{"formula": "Cr₃Mo₃Ge₂", "sg": "R32", "xc": "TPSS", "remark": "doubtful: it includes the strain energy of another functional's geometry", "ΔE_mix vs. Pm3̄n Cr₃Ge and Pm3̄n Mo₃Ge [meV/atom]": 41.96}
{"formula": "Sn₂S₃Te", "sg": "P1", "case": "Te-site Cl (Cl_Te) (site 1 of 2), substituted fraction x = 1/4", "xc": "rVV10", "substitution energy [eV]": -1.61}